Simulation summary

| crystal | space group | system | functional | atomic spin population (Voronoi partitioning) [electrons] |
|---|---|---|---|---|
| monoclinic HfO2 | P21/c | Lu on Hf's site next to Nb on Hf's site, charge -1, spin 1/2, about C1 symmetry, nucleus: Hf with 7 O at 2.01 to 2.27 Å, 3.4 Å from the atom with the most spin | DD-PBE0 on HSE06 geometries | 0.006 |
| 4H-SiC | - | Mg-for-Si substitution next to an O-for-C substitution, 4H polytype, charge +1, spin 1/2, on the hexagonal site of C and the quasi-cubic site of Si, about C1 symmetry, nucleus: Si with 4 C at 1.85 to 1.89 Å, 1.85 Å from the atom with the most spin, the higher in isotropic coupling's size of 2 such | PBEsol on HSE06 geometries | 0.008 |